First-principles data

compound & symmetry & method & result \\
\hline
ordered NiGa0.25Al0.75 & R3 & r2SCAN & ωp 2.87 eV; √⟨v_F²⟩ 3.60 ×10⁵ m/s; ρλ 22.7 ×10⁻¹⁶ Ω m²; minimum plasma energy ħω_p 2.85 eV; plasma frequency along the direction where it is highest 2.92 eV; ρλ product along the best axis 21.9 ×10⁻¹⁶ Ω m² \\
Ca2Au5Ge2 & P4/mmm & r2SCAN & Au 5d orbital occupancy per atom 9.7; normalized first moment of the occupied Au 5d projected density of states about EF -4.93 eV; Ge 4s orbital occupancy per atom 1.6; normalized first moment of the occupied Ge 4s projected density of states about EF -9.15 eV; Ge 4p orbital occupancy per atom 3.3; normalized first moment of the occupied Ge 4p projected density of states about EF -3.93 eV \\
Sc4PtZn3 & P4/mmm & r2SCAN & imaginary part of the dielectric constant due to interband transitions at 0.5 eV 26; imaginary part of the dielectric constant due to interband transitions at 0.75 eV 9.3; imaginary part of the dielectric constant due to interband transitions at 1 eV 17; imaginary part of the dielectric constant due to interband transitions at 1.25 eV 21; imaginary part of the dielectric constant due to interband transitions at 1.5 eV 17; imaginary part of the dielectric constant due to interband transitions at 2 eV 13 \\
ordered Ba0.5Ca2.5As2 & C2/m & r2SCAN+rVV10 & average QTAIM charge of Ba 1.27 e; average QTAIM charge of Ca 1.40 e; average QTAIM charge of As -2.07 e \\